Task: estimate the DFT-r2SCAN result for diffusion of the pair of substitutional Co and a vacancy on Cu sites along the (112)[1-10] symmetric tilt grain boundary in θ-CuAl2 (remark: not checked against measurements).
Answer: energy change on moving the defect from bulk CuAl2 to the boundary (negative if energetically favourable) -1.18 eV